DFT results

compound  space group  method  enthalpy of formation [eV/atom]
tetragonal Fe1 Ni3 V2  P4/mmm, tetragonal  PET-OMat-S (machine-learned potential)  -0.13
C4O6  P21/c  r2SCAN+D3(BJ)  -0.75
trigonal N3 Sc2  P-3m1, trigonal  PET-OMat-S (machine-learned potential)  -0.58
cubic Au2 F4 Li1  Fd-3m, cubic  LDA  -1.27